Calculated properties

PBEsol predicts that Sr3CaCd4O8 [Pm, No. 6] has an atomic volume of 14.6 Å³ per atom.
r²SCAN predicts that WCo2Pt [P4/mmm, No. 123] has an average Fermi velocity of 2.281 10⁵ m/s, a ν (Hill average) of 0.291, a longitudinal wave velocity of the polycrystalline aggregate of 5.552 km/s, a transverse sound velocity vt of the polycrystalline aggregate of 3.013 km/s and a Debye temperature (elastic) of 429.2 K.
MACE-MPA-0 (machine-learned potential) gives GaAl4As4Sb [Imm2, No. 44] (+1.5% biaxial strain in the (001) plane) an E_strain of 2.716 meV/atom and a mean in-plane stress σ∥ (positive = tensile) of 1.157 GPa.
r²SCAN predicts that NiTaF6 [Fm-3m, No. 225] has a magnetic moment per atom of 0.26 μB per atom.